Calculated properties

manganese at the (11-21)[1-100] symmetric tilt grain boundary in hcp ruthenium, most stable site, one solute atom per 0.84 nm² by r²SCAN => shortest Mn-Ru distance from the solute 2.52 Å, Bader charge of the Mn solute 0.71 e, Hirshfeld magnetic moment of the Mn solute 3.21 μB, Voronoi volume of the Mn solute 13.7 Å³